Calculated properties

- O-vacancy defect near the interface between HfO2 and GaN(0001), GaN(0001)/a-HfO2, Ga face, interface 1, 3.3 Å into a-HfO2, site coordinated by 4 Hf: HSE06 (remark: one site in one model; a metastable level; not converged with the cell's size; this method missed its lab check) thermodynamic charge transition level ε(+1/0) referenced to the GaN valence band maximum 2.89 eV, (+1/0) charge transition level below the CBM of GaN 0.32 eV, trap energy ET − EV for the +1/0 transition, with respect to the a-HfO2 valence band 3.78 eV, trap level (+1/0) below EC of a-HfO2 1.78 eV
- N vacancy with added H near the Al2O3/GaN(0001) interface, depth 6.2 Å in the GaN, N-polar (000-1) face against Al2O3, interface 2: TASK (remark: one site in one model; a metastable level in HSE06; the passivant doesn't stay bonded at the defect; the same calculation in HSE06 missed its lab check) thermodynamic charge transition level ε(+2/+1) referenced to the GaN valence band maximum 2.00 eV
- Ga dangling bond with three N back-bonds plus an added S atom near the interface between SiO2 and the polar faces of GaN, depth 0.7 Å in the GaN, Ga-polar (0001) face against SiO2, interface 1: HSE06 (remark: one site in one model; a metastable level; a lower structure may be missing; the passivant also bonds to other atoms; this method missed its lab check) thermodynamic charge transition level ε(+1/0) referenced to the GaN valence band maximum 2.21 eV, thermodynamic charge transition level ε(0/-1) referenced to the GaN valence band maximum 1.66 eV
- an N vacancy near the interface of Si3N4 on GaN(1-100), 4.1 Å into the amorphous Si3N4 from interface 2, at a site bonded to 3 Si: TASK (remark: one site in one model; one charge is only metastable; the same calculation in HSE06 missed its lab check) thermodynamic charge transition level ε(+1/0) referenced to the GaN valence band maximum 3.58 eV, thermodynamic charge transition level ε(+1/-1) referenced to the GaN valence band maximum 3.48 eV, thermodynamic charge transition level ε(0/-1) referenced to the GaN valence band maximum 3.38 eV
- O vacancy with 2 N in place of 2 O beside it near the interface of Al2SiO5 on GaN(0001), depth 0.8 Å in a-Al2SiO5 from interface 1 with the Ga face (0001) of GaN: HISS (remark: one site in one model; includes a wider rearrangement of the stack; its depth differs with its charge; the same calculation in HSE06 missed its lab check) thermodynamic charge transition level ε(0/-1) referenced to the GaN valence band maximum 3.22 eV, thermodynamic charge transition level ε(-1/-2) referenced to the GaN valence band maximum 3.48 eV